First-principles data

Calculations on Y8CoSn2 intermetallic (space group C2/m) with r2SCAN yield a nearest neighbours (Y–Co) of 2.56 Å and a nearest neighbours (Y–Sn) of 3.16 Å.
With r2SCAN, we obtain for rubidium iron uranium sulfide (Rb2Fe2US4) (space group C2/m) a nearest neighbours (Fe–S) of 2.32 Å, a nearest neighbours (U–S) of 2.77 Å and a nearest neighbours (Rb–S) of 3.31 Å.
Calculations on RuSeS (space group Pmn21) with r2SCAN yield a nearest neighbours (Ru–S) of 2.36 Å and a nearest neighbours (Se–S) of 2.40 Å.
With r2SCAN, we obtain for zirconium aluminum germanide (Zr4Al11Ge) (space group Pmmm) a nearest neighbours (Al–Al) of 2.83 Å, a nearest neighbours (Al–Ge) of 2.83 Å, a nearest neighbours (Zr–Al) of 2.83 Å and a nearest neighbours (Zr–Ge) of 2.83 Å.
Calculations on Pb2NiPuO8 (space group Cmmm) with r2SCAN+U yield a nearest neighbours (Pu–O) of 2.01 Å, a nearest neighbours (Ni–O) of 2.09 Å and a nearest neighbours (Pb–O) of 2.13 Å.
Calculations on potassium cerium copper chloride (KCeCuCl6) (space group C2/c) with r2SCAN+rVV10 yield a nearest neighbours (Cu–Cl) of 2.37 Å, a nearest neighbours (Ce–Cl) of 2.64 Å and a nearest neighbours (K–Cl) of 3.07 Å.
With r2SCAN+rVV10, we obtain for cesium potassium lead chloride (CsK2PbCl5) (space group Immm) a nearest neighbours (Pb–Cl) of 2.73 Å, a nearest neighbours (K–Cl) of 3.04 Å and a nearest neighbours (Cs–Cl) of 3.80 Å.
Calculations on Ag3Bi3GeS8 (space group R-3m) with r2SCAN yield a nearest neighbours (Ge–S) of 2.46 Å, a nearest neighbours (Ag–S) of 2.75 Å and a nearest neighbours (Bi–S) of 2.80 Å.
Calculations on TiNb8 intermetallic (space group I4/mmm) with r2SCAN yield a nearest neighbours (Nb–Nb) of 2.84 Å and a nearest neighbours (Ti–Nb) of 2.86 Å.
With r2SCAN+U, we obtain for Cu2Fe3Ti(PO4)6 (space group P1) a nearest neighbours (P–O) of 1.50 Å, a nearest neighbours (Ti–O) of 1.86 Å, a nearest neighbours (Fe–O) of 1.88 Å and a nearest neighbours (Cu–O) of 2.01 Å.
Calculations on Ni12Cu3Zn intermetallic (space group P4/mmm) with r2SCAN yield a nearest neighbours (Ni–Cu) of 2.47 Å, a nearest neighbours (Ni–Ni) of 2.47 Å and a nearest neighbours (Ni–Zn) of 2.48 Å.
With r2SCAN, we obtain for AuInGa4 intermetallic (space group C2/m) a nearest neighbours (Ga–Ga) of 2.60 Å, a nearest neighbours (Au–Ga) of 2.69 Å and a nearest neighbours (Au–In) of 2.87 Å.
With r2SCAN+rVV10, we obtain for CsAcCdTe3 (space group Cmcm) a nearest neighbours (Cd–Te) of 2.81 Å, a nearest neighbours (Ac–Te) of 3.31 Å and a nearest neighbours (Cs–Te) of 3.83 Å.
Calculations on VWCrRh9 intermetallic (space group R3m) with r2SCAN yield a nearest neighbours (Cr–Rh) of 2.63 Å, a nearest neighbours (Rh–Rh) of 2.65 Å, a nearest neighbours (V–Rh) of 2.65 Å and a nearest neighbours (W–Rh) of 2.66 Å.
Calculations on La5Fe3In2 intermetallic (space group I213) with r2SCAN yield a nearest neighbours (Fe–In) of 2.74 Å and a nearest neighbours (La–Fe) of 2.91 Å.
With r2SCAN, we obtain for NaBaAgGeS4 (space group I-4) a nearest neighbours (Ge–S) of 2.22 Å, a nearest neighbours (Ag–S) of 2.58 Å, a nearest neighbours (Na–S) of 2.74 Å and a nearest neighbours (Ba–S) of 3.32 Å.